Simulation summary

Al2CaSi2 in P63/mmc, neutral Al self-interstitial, 30 atoms per supercell, pure elements as reference; LDA (remark: doubtful: it includes the strain energy of another functional's geometry); formation energy 0.9 eV
CaPtGa in P-6m2, neutral Ca vacancy, 36-atom cell, from the pure elements; PBEsol; formation energy 3.1 eV
C4HfNb5 in P-1, neutral Nb self-interstitial, 30 atoms per supercell, pure elements as reference; r2SCAN+SOC (remark: doubtful: it includes the strain energy of another functional's geometry); formation energy 5.2 eV
F3KLi2 in I4/mmm, neutral missing F atom (4-fold site), 54 atoms per supercell, pure elements as reference; WC (remark: doubtful: it includes the strain energy of another functional's geometry); formation energy 6.9 eV
C7Ta6W in P-1, neutral H in an interstitial position, 42 atoms per supercell, pure elements as reference; optPBE-vdW (remark: doubtful: it includes the strain energy of another functional's geometry); formation energy 2.2 eV
AlC2MoTi2 in P63mc, neutral Al antisite on the Ti site (3-fold site), 48 atoms per supercell, pure elements as reference; rev-vdW-DF2 (remark: doubtful: it includes the strain energy of another functional's geometry); formation energy 1.9 eV
Na2TlBiI6 in R3, neutral H interstitial, 30-atom cell, from the pure elements; PBEsol (remark: doubtful: it includes the strain energy of another functional's geometry); formation energy 1.5 eV
tin sesquiselenide (Sn2Se3) in R-3m, neutral missing Se atom (3-fold site), tin-rich, 35 atoms/cell; r2SCAN+D3(BJ); formation energy 0.5 eV